Computed values

ferroelectric KDP (KH2PO4), (010) slab, top layer H, then O and O, from the bulk band edges / r2SCAN / valence band maximum below the vacuum level: 6.91 eV
(11-20) rhombohedral Mn2GaCr3Se8 surface [R-3m, rhombohedral], top layer half a plane of Se, then half a plane of Cr, half a plane of Se and Mn2GaCrSe4, from the bulk band edges / r2SCAN / valence band maximum below the vacuum level: 5.93 eV
(100) orthorhombic KVO3 surface [Pbcm, orthorhombic], top layer O, then O, V and O, from the bulk band edges / HSE06 / valence band maximum below the vacuum level: 9.69 eV
(10-11) rhombohedral Gd3ScO6 surface [R-3, rhombohedral], top layer half a plane of Gd, then O, from the bulk band edges / r2SCAN / valence band maximum below the vacuum level: 5.24 eV
InSiTe3 [P-31m], (0001) surface, ending in 3 Te over Si, from the bulk band edges / r2SCAN+rVV10 / valence band maximum below the vacuum level: 5.36 eV
(10-1) double perovskite Sr2YSbO6 surface, top layer O, then O and O, from the bulk band edges / HSE06 / valence band maximum below the vacuum level: 7.11 eV
Ba3CoNb2O9 [P-3m1], (10-11) surface, ending in half a plane of CoO2 over BaO, from the bulk band edges / HSE06 / valence band maximum below the vacuum level: 5.60 eV
(011) orthorhombic V2O3 surface [Iba2, orthorhombic], top layer O, then VO, O and 2 V, from the bulk band edges / HSE06 / valence band maximum below the vacuum level: 5.07 eV